the gas-phase reaction Ge(tBu)4 → Ge(tBu)3 + tBu
functional: PBE0-D3(BJ)
BDE_298: 240.1 kJ mol⁻¹
reaction entropy change at 298 K, 1 bar: 251 J/(mol K)

the reaction hfac* + HCOOH* → Hhfac* + HCOO* on Ir(111), Hhfac: hexafluoroacetylacetone (enol), hfac: hexafluoroacetylacetonate
functional: optB88-vdW//rev-vdW-DF2
remark: the same calculation in rev-vdW-DF2 missed its lab check; a lower minimum lies just before the saddle; the top lies below the separated reactants or products
energy barrier measured from the isolated adsorbed reactants: -0.14 eV

aqueous [Zn(CH2N5)(OH)(H2O)2], distorted tetrahedral, singlet, ligand bound by 1 ring N; ligand, in any protonation state: 5-aminotetrazolate
functional: B3LYP-D4/C-PCM with no outer waters
r(O–H) for the most positive H: 0.972 angstrom
ZPE: 301.4 kJ mol⁻¹
coordination number of Zn: 4

a-Al2O3 with an OH site density of 7.2 sites/nm², reaction O-H* + HfCl4 → O-HfCl3* + HCl at a full inhibitor layer of (dimethylamino)trimethylsilane (bound by SiMe3(NMe2) + H* → SiC3H9* + C2H7N; 2.7 per nm²), 1.11 nm² surface unit cell, gas-phase pressure of 10 Pa
functional: transition-state theory on HSE06-D3(BJ)//r²SCAN+rVV10
remark: not checked against measurements; one patch of a glass that a learned potential made; the slab has a lower form; with estimated vibrations
E_a(from adsorbed state, 250 °C) in the Arrhenius rate law: 0.77 eV
log10 of the forward rate constant from the adsorbed state (s⁻¹) at 250 °C: 5.7
log10 of the rate constant of the reverse reaction in s⁻¹ at 250 °C: 10.1
log10 of the reaction probability per impingement at T = 250 °C: -3.9

gas-phase reaction AlMe2(iPr-amd) → AlMe2 + iPr-amd, iPr-amd: N,N'-diisopropylacetamidinato
functional: ωB97M(2)//PBE0-D3(BJ)
remark: not checked against measurements
BDE_298: 514.2 kJ mol⁻¹

gas-phase dissociative ionization e⁻ + CoCl2(NMe3) → CoCl(NMe3) + Cl⁺ + 2 e⁻
functional: ωB97M-V//ωB97X-D3(BJ)
remark: not checked against measurements
0 K thermochemical limit for the reaction: 16.76 eV

a-Si3N4 with 4.3 NH2/nm² and 4.3 NH/nm², reaction [C4H7O2]* + Ru(tmm)(CO)3 → [C4H7O2]Ru(tmm)(CO)2* + CO (Ru(tmm)(CO)3 = tricarbonyl(trimethylenemethane)ruthenium) at a full inhibitor layer of butanoic acid (bound by nPrCOOH + NH2* → C4H7O2* + NH3; 4.3 per nm²), less one molecule per cell,, cell footprint 1.16 nm²
functional: optB88-vdW//r²SCAN+rVV10
remark: not checked against measurements; its edge-sharing tetrahedra may be unusually reactive; one patch of a glass that a learned potential made; the slab has a lower form
ΔE_rxn (separated reactants → adsorbed products): 1.03 eV
reaction energy from the separated reactants to the separated products: 1.13 eV

gas-phase reaction CH2CHNH2 → C2H2 + NH3
functional: rev-vdW-DF2//PBE0-D3(BJ)
remark: not checked against measurements
molar reaction enthalpy at 298 K: 152.3 kJ mol⁻¹